Calculated properties

Compound  Space group  Theory  Remark  Result
Sr$_2$SbBr  R$\bar{3}$m  PET-OMAD-S (machine-learned potential)  -  atomic volume 35.3 Å³/atom
W2O2I3Br5  P1  r²SCAN+rVV10  doubtful  hole eff. mass (directional harmonic avg.) 0.817 m0
NbIrPb  F$\bar{4}$3m  optB88-vdW  -  calculated VBM–CBM gap 0.62 eV
Ga$_3$B$_2$P$_5$  R3m  PBEsol  without LO-TO splitting  highest phonon wavenumber at q = 0 (without LO–TO splitting) 750 cm^-1